## monoclinic HfO₂, Ba–S complex (BaHf–SO), charge +1, spin 1/2, on the O site with 3 Hf at a mean 2.08 Å, about C1 symmetry, nucleus: Hf with 6 O at 2.02 to 2.22 Å and 1 S at 2.48 Å, 2.48 Å from the atom with the most spin
PBEsol on HSE06 geometries results
remark: this charge is never the stable one
site spin magnetisation (Voronoi-cell integration): 0.009 electrons